Calculated properties

Calculations on the aqueous cleavage of the Si-N bond of Si(NH2)2F-NHSiH3 (a cluster model of silicon nitride) by H2O2 (keeping its O-O bond) (3 further explicit waters, etchant at 1 mol/L, associative path) with ωB97M-V/C-PCM//B3LYP-D4 (remark: this method missed its lab check; in ωB97M-V/SMD it lies below a neighboring minimum, so is no barrier from that side; a structure keeps a stray imaginary mode) yield a Gibbs free energy of the second transition state (H transfer) relative to the separated reactants at 25 °C of 58.0 kJ/mol.
With r2SCAN-D4/SMD//B3LYP-D4, we obtain for water attack on cluster-modeled GeS2 (GeH2(OH)-SGeH3) with Ge-S bond rupture in aqueous solution (3 further explicit waters, in pure water, associative path) (remark: this method missed its lab check; no saddle was found, so a constrained structure stands in for it) a relative free energy of TS2 at 25 °C (Ge-S cleavage, separated reactants taken as zero) of 85.9 kJ/mol.
With DLPNO-CCSD(T)/CBS//B3LYP-D4 plus ωB97M-V/SMD solvation, we obtain for the aqueous cleavage of the Si-N bond of SiF3-NH2 (a cluster model of silicon nitride) by OH⁻ (3 further explicit waters, etchant at 1 mol/L, associative path) (remark: this method missed its lab check; in ωB97M-V/SMD it lies below a neighboring minimum, so is no barrier from that side) a relative Gibbs energy of TS2 (2 H transfers, 25 °C, separated reactants = 0) of 19.7 kJ/mol and a Gibbs free energy of the fourth transition state (H transfer) relative to the separated reactants at 25 °C of -41.4 kJ/mol.
Calculations on the aqueous cleavage of the Ga-O bond of Ga(OH)2(H2O)-OZn(OH)(H2O)2 (a cluster model of an oxide of In, Ga, Zn or Sn, such as IGZO or ITO) by oxalic acid (3 further explicit waters, etchant at 1 mol/L, a path on which the metal first binds the new group) with PBE0-D3(BJ)/SMD//B3LYP-D4 (remark: this method missed its lab check; no saddle was found, so a constrained structure stands in for it; includes the metal's uptake of water; the metal may hold too few waters; forms with a further bridge, which can be much lower, were left out) yield a G(TS2) − ΣG(isolated reactants) for the Ga–O bond-forming step at 25 °C of -45.2 kJ/mol and a fourth transition-state free energy with respect to infinitely separated reactants (gallium–oxygen bond cleavage, 25 °C) of -35.4 kJ/mol.
Calculations on the aqueous cleavage of the Si-O bond of Si(OH)2(O⁻)-OSiH3 (a cluster model of SiO2 in an alkali) by acid hydrolysis with H3O⁺ (3 further explicit waters, etchant at 1 mol/L, associative path) with PBE0-D3(BJ)/SMD//B3LYP-D4 (remark: this method missed its lab check; in ωB97M-V/SMD it lies below a neighboring minimum, so is no barrier from that side) yield a relative Gibbs energy of TS2 (2 H transfers, 25 °C, separated reactants = 0) of -1.5 kJ/mol and a ΔG‡ for Si-O cleavage with H transfer via TS3 measured from the separated reactants at 25 °C of 0.4 kJ/mol.
Calculations on the cleavage of the Si–O bond by H3PO4 in water for the Si(OSiH3)2F-OSiH3 cluster model of SiO2 (3 further explicit waters, etchant at 1 mol/L, associative path) with LC-ωPBE-D3(BJ)/SMD//B3LYP-D4 (remark: this method missed its lab check; in ωB97M-V/SMD it lies below a neighboring minimum, so is no barrier from that side) yield a Gibbs free energy of the second transition state (H transfer) relative to the separated reactants at 25 °C of 51.1 kJ/mol and a free energy at 25 °C of the third activated complex (cleavage of the Si-O bond) with the separated reactants taken as zero of 56.7 kJ/mol.
With DLPNO-CCSD(T)/CBS//B3LYP-D4 plus ωB97M-V/SMD solvation, we obtain for the aqueous cleavage of the Si-O bond of Si(OH)2F-OSiH3 (a cluster model of SiO2) by water (helped by F⁻) (3 further explicit waters, etchant at 1 mol/L, associative path) (remark: this method missed its lab check; in ωB97M-V/SMD it lies below a neighboring minimum, so is no barrier from that side; the vibrations don't confirm a saddle) a Gibbs free energy of the second transition state (H transfer) relative to the separated reactants at 25 °C of 42.2 kJ/mol.
With r2SCAN-D4/SMD//B3LYP-D4, we obtain for Si–Si oxidation by HO2⁻(aq) in silicon modeled as the SiF3-SiH3 cluster (3 further explicit waters, etchant at 1 mol/L, multistep oxidation) (remark: this method missed its lab check; in ωB97M-V/SMD it lies below a neighboring minimum, so is no barrier from that side) a relative Gibbs energy of TS2 (2 H transfers, 25 °C, separated reactants = 0) of -8.2 kJ/mol and a fourth transition-state free energy with respect to infinitely separated reactants (silicon–oxygen bond cleavage, 25 °C) of -38.9 kJ/mol.
Calculations on H3O⁺-promoted hydrolysis of the Ge–Cl bond of Ge(OH)3-Cl in aqueous acid (3 further explicit waters, etchant at 1 mol/L, associative path) with PBE0-D3(BJ)/SMD//B3LYP-D4 (remark: this method missed its lab check; in ωB97M-V/SMD it lies below a neighboring minimum, so is no barrier from that side; probably too high, as the hydronium must stay beside the bond) yield a relative Gibbs energy of TS2 (2 H transfers, 25 °C, separated reactants = 0) of 61.3 kJ/mol.
With ωB97M-V/SMD//B3LYP-D4, we obtain for the two-HF pathway for Si–O cleavage in the Si(OSiH3)(OH)2-OSiH3 model of SiO2 in aqueous solution (3 further explicit waters, etchant at 1 mol/L, its parts already together, associative path) (remark: this method missed its lab check; in ωB97M-V/SMD it lies below a neighboring minimum, so is no barrier from that side) a Gibbs free energy of the second transition state (H transfer) relative to the separated reactants at 25 °C of 42.4 kJ/mol.
Calculations on the attack of NH3(aq) that breaks the Si–N bond of Si(NH2)3-NHSiH3 (a cluster representing silicon nitride) (3 further explicit waters, etchant at 1 mol/L, associative path) with ωB97M-V/SMD//B3LYP-D4 (remark: this method missed its lab check; in ωB97M-V/SMD it lies below a neighboring minimum, so is no barrier from that side) yield a Gibbs free energy of the second transition state (H transfer) relative to the separated reactants at 25 °C of 91.6 kJ/mol.
Calculations on water attack on cluster-modeled InP (In(OH)2(H2O)-PH2) with In-P bond rupture in aqueous solution (1 further explicit water, in pure water, hydrolysis) with LC-ωPBE-D3(BJ)/SMD//B3LYP-D4 (remark: this method missed its lab check; in ωB97M-V/SMD it lies below a neighboring minimum, so is no barrier from that side; includes the metal's uptake of water; the metal may hold too few waters) yield a relative free energy of TS2 at 25 °C (In-P cleavage, separated reactants taken as zero) of 45.3 kJ/mol.
Calculations on the aqueous cleavage of the Si-O bond of Si(OSiH3)2(OH)-OSiH3 (a cluster model of SiO2) by water (3 further explicit waters, in pure water, associative path) with LC-ωPBE-D3(BJ)/SMD//B3LYP-D4 (remark: this method missed its lab check; in ωB97M-V/SMD it lies below a neighboring minimum, so is no barrier from that side) yield a Gibbs free energy of the second transition state (H transfer) relative to the separated reactants at 25 °C of 74.4 kJ/mol and a G_rel of the 3rd TS (H transfer, T = 25 °C, zero at separated reactants) of 73.0 kJ/mol.
With ωB97M-V/SMD//B3LYP-D4, we obtain for the cleavage of the Si–O bond by HCl in water for the SiF3-OSi(OH)3 cluster model of SiO2 (3 further explicit waters, etchant at 1 mol/L, its parts already together, associative path) (remark: this method missed its lab check; in ωB97M-V/SMD it lies below a neighboring minimum, so is no barrier from that side) a Gibbs free energy of the second transition state (H transfer) relative to the separated reactants at 25 °C of 47.4 kJ/mol.
Calculations on the aqueous cleavage of the Si-O bond of Si-OH at a corner of the cube Si8O12, whose other corners bear H (a cluster model of SiO2) by HF with H3O⁺ (3 further explicit waters, etchant at 1 mol/L, its parts already together, associative path) with r2SCAN-D4/SMD//B3LYP-D4 (remark: this method missed its lab check; in ωB97M-V/SMD it lies below a neighboring minimum, so is no barrier from that side) yield a Gibbs free energy of the second transition state (H transfer) relative to the separated reactants at 25 °C of 33.3 kJ/mol.
With LC-ωPBE-D3(BJ)/SMD//B3LYP-D4, we obtain for the aqueous cleavage of the Ge-O bond of Ge(OH)3-OGe(OH)3 (a cluster model of GeO2) by two HF (3 further explicit waters, etchant at 1 mol/L, its parts already together, associative path) (remark: this method missed its lab check; in ωB97M-V/SMD it lies below a neighboring minimum, so is no barrier from that side) a Gibbs free energy of the second transition state (H transfer) relative to the separated reactants at 25 °C of 20.5 kJ/mol.
Calculations on the aqueous cleavage of the Mo-O bond of MoO2(OH)-OMoO2OH (a cluster model of MoO3) by HF2⁻ with NH4⁺ (3 further explicit waters, etchant at 1 mol/L, its parts already together, a path on which the metal first binds the new group) with ωB97M-V/C-PCM//B3LYP-D4 (remark: this method missed its lab check; in ωB97M-V/SMD it lies below a neighboring minimum, so is no barrier from that side; includes the metal's uptake of water; the metal may hold too few waters; forms with a further bridge, which can be much lower, were left out) yield a free energy of the second transition state (Mo–O bond breaking and 2 hydrogen transfers) with respect to the isolated reactants at 25 °C of 5.0 kJ/mol.
Calculations on the scission of the Si-N bond of Si(NHSiH3)2F-NHSiH3 (a Si3N4 model cluster) by NH2O⁻ in aqueous solution (3 further explicit waters, etchant at 1 mol/L, associative path) with PBE0-D3(BJ)/SMD//B3LYP-D4 (remark: this method missed its lab check; in ωB97M-V/SMD it lies below a neighboring minimum, so is no barrier from that side) yield a Gibbs free energy of the second transition state (H transfer) relative to the separated reactants at 25 °C of 26.3 kJ/mol.
With ωB97M-V/C-PCM//B3LYP-D4, we obtain for Si–O bond rupture in Si(OH)3-OH on reaction with NH3 in aqueous medium (3 further explicit waters, etchant at 1 mol/L, associative path) (remark: this method missed its lab check; in ωB97M-V/SMD it lies below a neighboring minimum, so is no barrier from that side) a relative Gibbs energy of TS2 (2 H transfers, 25 °C, separated reactants = 0) of 106.2 kJ/mol and a ΔG‡ for Si-O cleavage with H transfer via TS3 measured from the separated reactants at 25 °C of 112.1 kJ/mol.
Calculations on the aqueous cleavage of the Si-O bond of Si(OH)2-O in the ring Si(OH)2O(Si(OH)2O)3 (a cluster model of SiO2) by HF (3 further explicit waters, etchant at 1 mol/L, associative path) with ωB97M-V/SMD//B3LYP-D4 (remark: this method missed its lab check; in ωB97M-V/SMD it lies below a neighboring minimum, so is no barrier from that side) yield a Gibbs free energy of the second transition state (H transfer) relative to the separated reactants at 25 °C of 27.7 kJ/mol and a G_rel of the 3rd TS (H transfer, T = 25 °C, zero at separated reactants) of 32.8 kJ/mol.
With ωB97M-V/C-PCM//B3LYP-D4, we obtain for the aqueous cleavage of the Si-Si bond of Si(OH)-Si at a corner of a ten-atom cage cut from silicon and capped with H, as on a (111) face (a cluster model of silicon) by water (3 further explicit waters, in pure water, associative path) (remark: this method missed its lab check; in ωB97M-V/SMD it lies below a neighboring minimum, so is no barrier from that side; the vibrations don't confirm a saddle) a Gibbs free energy ΔG at 25 °C of the second transition state, in which the Si–Si bond breaks, referenced to infinitely separated reactants of 109.6 kJ/mol.
With PBE0-D3(BJ)/SMD//B3LYP-D4, we obtain for the aqueous cleavage of the Si-N bond of Si(OSi(OH)3)(OH)2-NHSiH3 (a cluster model of nitride with silica on it) by acid hydrolysis with H3O⁺ (3 further explicit waters, etchant at 1 mol/L, associative path) (remark: this method missed its lab check; in ωB97M-V/SMD it lies below a neighboring minimum, so is no barrier from that side) a Gibbs free energy of the second transition state (H transfer) relative to the separated reactants at 25 °C of 22.7 kJ/mol.
Calculations on the aqueous cleavage of the Si-Br bond of Si(SiH3)3-Br (a cluster model of silicon after a halogen's etch) by water (helped by F⁻) (3 further explicit waters, etchant at 1 mol/L, associative path) with r2SCAN-D4/SMD//B3LYP-D4 (remark: this method missed its lab check; in ωB97M-V/SMD it lies below a neighboring minimum, so is no barrier from that side) yield a free energy of the second transition state (Si–Br bond breaking and 2 hydrogen transfers) with respect to the isolated reactants at 25 °C of 1.6 kJ/mol.
With PBE0-D3(BJ)/SMD//B3LYP-D4, we obtain for Si–Si scission by F⁻(aq) at Si(OH)F-Si in a Si(100) cluster model (edge site, H-terminated Si10 cage) (3 further explicit waters, etchant at 1 mol/L, associative path) (remark: this method missed its lab check; no saddle was found, so a constrained structure stands in for it) a Gibbs free energy ΔG at 25 °C of the second transition state, in which the Si–Si bond breaks, referenced to infinitely separated reactants of 29.2 kJ/mol.